First-principles data

Calculations on groatite (NaCaMn₂(HPO₄)₂(PO₄)) with r2SCAN+U yield an elastic constant (C11) of 138 GPa, an elastic constant (C12) of 60.3 GPa, an elastic constant (C13) of 66.4 GPa, an elastic constant (C22) of 158 GPa, an elastic constant (C23) of 54.5 GPa and an elastic constant (C33) of 133 GPa.

With r²SCAN, we obtain for V₃Sb₂ (space group C2/m) a magnetic moment of 0.38 μB per atom.

With r2SCAN+rVV10, we obtain for InGa₂As₃ (space group Cc) an elastic constant (C44) of 35.7 GPa, an elastic constant (C55) of 35.0 GPa, an elastic constant (C66) of 43.6 GPa, an elastic constant (C15) of 11.9 GPa, an elastic constant (C25) of -11.4 GPa and an elastic constant (C35) of 0.2 GPa.

With r²SCAN, we obtain for AgAu₅Al (space group P4/mmm) a mean interband ε2 from 800 to 2500 nm of 38.

With r2SCAN+U, we obtain for MgPuO₄ (space group P2₁/c) a sizes of spin moments (with spin-orbit coupling, Pu) of 1.79 μB and a net spin moment (with spin-orbit coupling) of 1.89 μB per formula unit.

With r2SCAN+rVV10, we obtain for Ge(N₂H₆)F₆·H₂O (space group Pnma) a hole mass (along b) of 2.7 m_e and a hole mass (along c) of 6.4 m_e.

Calculations on L12 Fe3Al (space group Pm-3m) with r2SCAN + SOC yield an orbital moments (spins along a, Fe) of 0.046 μB and an orbital moments (spins along a, Al) of 0.004 μB.

With r²SCAN, we obtain for CaAuGa₂Al (space group Imm2) a reflectance (450 nm) of 59 %, a reflectance (550 nm) of 61 %, a reflectance (633 nm) of 58 % and a reflectance (650 nm) of 57 %.